Pca2₁ HfO$_{2}$ with 18.8% In on cation sites, compensated by vacancies on 4.69% of O sites, unstressed, one Hf$_{26}$In$_{6}$O$_{61}$ special quasi-random structure, single-domain, long axis labelled 1, positive 3 along the polarization relative to the fluorite parent phase / HSE06 (remark: not checked against measurements; the polar phase is strongly distorted) / elastic tensor component C$_{11}$ 319 GPa / elastic tensor component C$_{22}$ 378 GPa / elastic tensor component C$_{33}$ 391 GPa / elastic tensor component C$_{23}$ 128 GPa / elastic tensor component C$_{13}$ 96 GPa / elastic tensor component C$_{12}$ 119 GPa
amorphous Ga-Zn oxide (Ga:Zn = 2:1), Ga atom (bonded to 5 O; 2.37 Å from the defect) at interstitial H (charge -1; as a hydroxyl; nearest metals Ga at 2.4 Å, Ga at 2.4 Å, Ga at 2.5 Å, Ga at 2.5 Å and Ga at 2.6 Å) / r2SCAN (remark: such values missed their lab check; a learned potential made the glass; metals trap two of the electrons, and in HSE06 such forms are almost never as stable as charge +1) / C_Q (e²qQ/h) of ⁷¹Ga -11.0 MHz / quadrupolar asymmetry 0.04
wurtzite AlN containing 16.7 at.% gadolinium relative to total cations, ε = -3% (biaxial), (0001) film, Al$_{40}$Gd$_{8}$N$_{48}$ SQS supercell, collective wurtzite-to-wurtzite inversion via the layered-hexagonal geometry / r2SCAN / switched charge density along c divided by two (P$_{s}$) 136.0 μC cm⁻²
wurtzite CdSe, Sb substitutional on Se (SbSe), μ$_{i}$ = μ$_{i}$(pure element) for every species / r2SCAN+rVV10 with HSE06 band edges + a polaron self-interaction correction (remark: not checked against measurements) / defect formation energy at mid-gap 2.48 eV / lowest-formation-energy charge state at midgap 0.00 e
clean W(110), MoCl5 adsorbed on a full inhibitor layer of (dimethylamino)dimethyl(octyl)silane (bound by SiMe2(nOct)(NMe2) → SiC11H26N* + CH3*; 1.3 per nm²), less one molecule per cell,, 1.48 nm² supercell / r2SCAN+rVV10 (remark: the inhibitors move aside, over an unknown barrier) / shortest distance from the molecule's Cl to the surface's W 2.41 Å / shortest distance from the molecule's Mo to the surface's W 2.65 Å / vertical distance of the precursor's Mo above the undisturbed layer's highest heavy atom -1.6 Å / net Bader charge of the adsorbed molecule -1.82 e
amorphous InGaZnO4 of low density (5.53 g/cm³), O atom (bonded to 1 In, 1 Ga and 1 Zn at 1.87 to 2.11 Å), defect-free, quenched sample 4 / r2SCAN with semicore states (remark: such values missed their lab check; a learned potential made the glass) / oxygen-17 quadrupolar coupling C_Q 5.16 MHz
monoclinic Ga$_{2}$O$_{3}$, Mg substitutional on Ga (MgGa), Ga site, CN = 6 (O), d$_{avg}$ = 2.00 Å, M = 1 μB (q = 0), 0 μB (q = -1) / HISS + one-dimensional multiphonon theory with HSE06 coupling (remark: the host also self-traps holes; this level is far from its measurements; from an extrapolated curve; near or past the s-wave limit, so it only shows fast capture; such values missed their lab check badly, and real capture can be far faster) / direct MPE hole capture cross section at 300 K (initial charge -1) 2.6e-12 cm²
Si(001)-2×1 with all other surface sites capped by H, band of the symmetric Si-H stretch of SiH3 bonded to Ge (one mode per cell) at the reacting site after the step SiH3CH3(g) → SiH3* + CH3* (at neighbouring atoms of two dimers in one row (bare Ge and bare Ge)), cell area 2.4 nm² / PBEsol (remark: the product may have lower forms) / band position (harmonic approximation) 2127 cm⁻¹
gas-phase reaction GeCl3(OEt) → GeHCl3 + MeCHO / ωB97M-V//PBE0-D3(BJ) (remark: not checked against measurements) / enthalpy of activation, ΔH‡, at T = 298 K for one step 275.0 kJ/mol / one-step activation free energy at 298 K and 1 bar 272 kJ/mol / one-step activation free energy at 500 K and 1 bar 270 kJ/mol / one-step activation free energy at 700 K and 1 bar 268 kJ/mol
hexagonal Zr$_{5}$Pb$_{3}$Si [P6$_{3}$/mcm, no. 193], r2SCAN-relaxed structure / PBEsol + Boltzmann transport with a constant mean free path (remark: not checked against measurements) / transverse orbital magnetoresistance Δρ/ρ at Bλ = 100 T nm (averaged over three axes) 4.0 % / transverse orbital magnetoresistance Δρ/ρ at Bλ = 1000 T nm (averaged over three axes) 80 % / longitudinal orbital MR ratio [ρ(B) − ρ(0)]/ρ(0) at Bℓ = 100 T nm, three-axis mean 2.1 % / longitudinal orbital MR ratio [ρ(B) − ρ(0)]/ρ(0) at Bℓ = 1000 T nm, three-axis mean 28 %
amorphous In-Ga-O with In:Ga = 2:1, Ga atom (bonded to 4 O; 1.93 Å from the defect) at an O vacancy (charge 0; the missing O was bonded to 2 In and 1 Ga; nearest metals In at 1.5 Å, In at 1.8 Å, Ga at 1.9 Å, Ga at 3.5 Å and In at 3.6 Å) / r2SCAN (remark: such values missed their lab check; a learned potential made the glass) / C_Q (e²qQ/h) of ⁷¹Ga 22.7 MHz / quadrupolar asymmetry 0.75
aqueous cleavage of the Si-O bond of Si(CH3)3-OSiH3 (a cluster model of a low-k organosilicate) by NH2OH (by its O), 1 M etchant, 3 more waters treated explicitly, associative channel / PBE0-D3(BJ)/SMD//B3LYP-D4 (remark: this method missed its lab check) / relative Gibbs energy of the pre-reactive complex (25 °C, separated reactants as zero) 29.3 kJ/mol / relative Gibbs energy of TS1 (Si-O formation, 25 °C, separated reactants taken as zero) 97.5 kJ/mol / G(adduct intermediate) − G(separated reactants) at 25 °C 90.5 kJ/mol / ΔG$_{TS2}$ relative to the free reactants (Si-O breaking, T = 25 °C) 113.8 kJ/mol / Gibbs energy ΔG of the post-reactive complex relative to the reactants at infinite separation (25 °C) 44.2 kJ/mol
native tungsten oxide, modeled as amorphous WO$_{3}$ with 4.1 OH groups per nm², relative to amorphous SiO$_{2}$ with 4.1 OH groups per nm², initial uptake of MoO2Br2 with no inhibitor, gas-phase precursor at a pressure of 10 Pa / transition-state theory on ωB97M-V//r2SCAN+rVV10 (no better than guessing on published processes) (remark: r2SCAN+rVV10 missed its lab check on sticking probabilities; first steps on ideal surfaces, not a film's selectivity; one patch of a glass that a learned potential made; the limits are for a further step that takes 1 s or no time; the slab has a lower form; this approach missed its lab check on selectivity) / lower limit of log10 of the uptake rate on oxidized W over that on SiO$_{2}$ at 250 °C -0.2 / lower limit of log10 of the uptake rate on oxidized W over that on SiO$_{2}$ at 400 °C -0.1 / lower limit of log10 of the uptake rate on oxidized W over that on SiO$_{2}$ at 550 °C -0.1 / upper limit of log10 of the uptake rate on oxidized W over that on SiO$_{2}$ at 250 °C 3.0 / upper limit of log10 of the uptake rate on oxidized W over that on SiO$_{2}$ at 400 °C 2.4 / upper limit of log10 of the uptake rate on oxidized W over that on SiO$_{2}$ at 550 °C 1.9
cubic In$_{2}$O$_{3}$, In vacancy (VIn), In site surrounded by 6 O atoms averaging 2.19 Å away, m$_{tot}$(q = -1) = 0 μB, m$_{tot}$(q = -2) = 1 μB, q = -1 not in its ground-state configuration / HISS (remark: one charge is never the lowest (negative U)) / ΔQ (-1/-2) 6.45 amu^½ Å / largest atomic displacement between the -1 and -2 charge states 0.90 Å
bare RuAl(110), O atom (bonded to H and C, and to Ru of the surface) of intact adsorbed iPrOH, coverage 1.00 per nm² / RPBE ΔSCF on r2SCAN+rVV10 geometries (remark: its lab check passed, but had no case like this) / O 1s binding energy (referenced to the Fermi level, calibrated to one measured line) 533.08 eV
adsorbate-free TiN(100), etch step *Ti + *NH2 + HF(g) → *Ti-F + NH3(g) (HF turning NH2 into NH3; once the site has reacted with 2 HF), 1.16 nm² surface cell / rev-vdW-DF2//r2SCAN+rVV10 (remark: not checked against measurements) / pre-reaction adsorption energy, negative for a bound state -0.60 eV / energy change of reaction, separated reactants to products after desorption -0.59 eV / ΔE (separated reactants → separated products, best site) -0.69 eV
bimolecular gas-phase addition step H$_{2}$ + CrO$_{2}$Cl$_{2}$ → Cr(OH)$_{2}$Cl$_{2}$ / ωB97X-D3(BJ) / entropy of activation at 298 K and 1 bar (singlet pathway, from separated reactants) -126.2 J/(mol K) / ΔZPE‡ (singlet, relative to separated reactants) 11.7 kJ/mol
one Co atom on free-standing monolayer 1T-TiS2 with two S vacancies, one in each face and as close as they can be, at the transition state for passing through / r2SCAN+rVV10 / out-of-plane distance from the center plane of the sheet 1.12 Å / Bader effective charge of Co, positive for electron loss 0.36 e / closest Co–S distance 2.20 Å / closest Co–Ti distance 2.57 Å / ΔE$_{def}$(sheet) 0.44 eV
twin boundary on (11$\bar{2}$4) in WC-type TaN / PBEsol (remark: not checked against measurements) / excess energy of the grain boundary per unit area 2.702 J/m^2
Si$_{4}$O$_{5}$N$_{2}$ film on the Si(001) substrate, Si atom (bonded to 3 O at 1.61 to 1.64 Å and 1 Si at 2.40 Å; bonded to the added O; 0.3 Å into the Si from the interface) at interstitial O (charge 0; 0.9 Å into the Si from the interface) in a stack / r2SCAN ΔSCF on HSE06 geometries (remark: atoms' shifts narrowly missed their lab check; one small model of the interface; the frozen core made Si's shifts 12% too large in test molecules) / XPS binding-energy shift of Si 2p from the same atom's defect-free value 0.43 eV
C54 TiSi$_{2}$ [Fddd, no. 70], B interstitial defect (B$_{\mathrm{i}}$), in the energetically most favorable arrangement on its migration route / RPBE (remark: not checked against measurements) / P$_{min}$, lowest principal value of the elastic dipole tensor P$_{ij}$ (P > 0 for expansion) 1.1 eV / intermediate eigenvalue of the elastic dipole tensor (positive for lattice expansion) 5.4 eV / largest principal value of the elastic dipole tensor (positive for lattice expansion) 6.3 eV
hydroxyl-terminated α-Al$_{2}$O$_{3}$(0001), 15.3 bridging OH per nm², reaction O-H* + GaMe3 → O-GaMe2* + CH4 (first ligand exchange), 1.37 nm² surface cell / transition-state theory on r2SCAN+rVV10 (remark: this method missed its lab check on barriers) / log10(k/s⁻¹) from the adsorbed state at 100 °C -0.7 / log10(k/s⁻¹) from the adsorbed state at 200 °C 2.2 / log10(k/s⁻¹) from the adsorbed state at 300 °C 4.1 / log10(k/s⁻¹) from the adsorbed state at 400 °C 5.4
gas-phase protolysis Ir(EtCp)(chd) + N2H4 → Ir(NH2NH)(chd) + EtCpH, EtCpH: 1-ethylcyclopentadiene, chd: 1,3-cyclohexadiene / transition-state theory with Eckart tunneling on PW6B95-D3(BJ)//ωB97X-D3(BJ) (remark: the same calculation in ωB97M-V missed its lab check on rates) / log10 of the bimolecular rate constant in cm³/(molecule·s) at 100 °C (high-pressure limit) -37.4 / log10 of the bimolecular rate constant in cm³/(molecule·s) at 200 °C (high-pressure limit) -32.5 / log10 of the bimolecular rate constant in cm³/(molecule·s) at 300 °C (high-pressure limit) -29.3 / log10 of the bimolecular rate constant in cm³/(molecule·s) at 400 °C (high-pressure limit) -27.1
O_i in a-In-Ga-O (In:Ga = 1:1), site with a peroxide configuration at q = 0, O–Ga = 1.91 Å and O–In = 2.34 Å on one O, O–In = 2.13 and 2.28 Å on the other / HSE06 (relaxed in HSE06) (remark: a learned potential made the glass; not checked against measurements, and a related check on crystals missed; the RPA puts such levels lower in energy; one site in one model; includes a lasting rearrangement of the glass) / (2−/0) thermodynamic transition level below the conduction band edge 1.24 eV